Compound & Symmetry & System & Functional & Remark & Result \\
\hline
surface decomposition of CH2NH* to CHNH* + H* on the Si termination of tetragonal-phase WSi2(112) & - & - & r2SCAN+rVV10//rev-vdW-DF2 & the same calculation in rev-vdW-DF2 missed its lab check & activation barrier from the adsorbed reactant 1.27 eV; energy of the transition state relative to the gas-phase reactant -0.81 eV \\
cubic iridium & Fm-3m, #225 & fluorine at an interstitial site & LAK + defect scattering theory & - & residual resistivity in the dilute limit 5.40 μΩ cm per at.% \\
a free-standing (101) film of 12 cation layers cut from polar orthorhombic (Pca21) Hf0.5Zr0.5O2 & - & polar axis c, Hf and Zr in alternate planes, bare & one-shot HSE06 on r2SCAN+rVV10 orbitals and geometries & not checked against measurements; it may have no barrier to the lower form; only metastable; the k-mesh can miss a band edge & electron affinity (from the bulk band edge, polarization's positive face) 0.01 eV; electron affinity (from the bulk band edge, polarization's negative face) 3.37 eV \\
tetragonal (P42/nmc) ZrO2 with Mg on 3.12% of the cation sites and compensating vacancies on 1.56% of the O sites & - & clamped to the polar phase's (111) plane at +1% biaxial strain, in its own lowest orientation, one quasi-random Zr31MgO63 cell & r2SCAN+rVV10 & this method missed its lab check & energy relative to the polar Pca21 film 14.1 meV per formula unit \\
a-SiO2 with an OH site density of 4.1 sites/nm² & - & reaction O-[C4H12NSi]* + Hf(MeCp)2Me2 → O-Hf(MeCp)2Me* + [C4H12NSi]Me (Hf(MeCp)2Me2 = dimethylbis(methylcyclopentadienyl)hafnium) at a full inhibitor layer of bis(dimethylamino)dimethylsilane (bound by SiMe2(NMe2)2 + H* → SiC4H12N* + C2H7N; 2.1 per nm²), surface cell area 1.45 nm² & ωB97M-V//r2SCAN+rVV10 & not checked against measurements; a higher saddle may lie on the way; from a constrained structure, not a true saddle; one patch of a glass that a learned potential made; the slab has a lower form & transition-state energy (relative to the separated reactants) 1.75 eV; activation barrier (from the adsorbed state) 2.76 eV \\
SiBr4 adsorbate on the Si termination of hexagonal MoSi2(10-11) & - & - & r2SCAN+rVV10//rev-vdW-DF2 & the same calculation in rev-vdW-DF2 missed its lab check on binding energies & harmonic free energy of adsorption at 10 Pa (200 °C) 0.73 eV; harmonic free energy of adsorption at 10 Pa (300 °C) 0.98 eV; harmonic free energy of adsorption at 10 Pa (400 °C) 1.23 eV \\
gaseous Si(SiCl3)Cl & - & name: chloro(trichlorosilyl)silicon & ωB97X-D3(BJ) & - & zero-point energy 0.221 eV; lowest harmonic wavenumber 14 cm-1; highest harmonic wavenumber 612 cm-1 \\
balanced reaction Mo(CH2CHCHCH2)3(g) + 12 O2(g) ⟶ Mo(s) + 9 H2(g) + 12 CO2(g) & - & - & ωB97M-V with measured sublimation enthalpies & this method missed its lab check & reaction enthalpy at 298 K -51.79 eV \\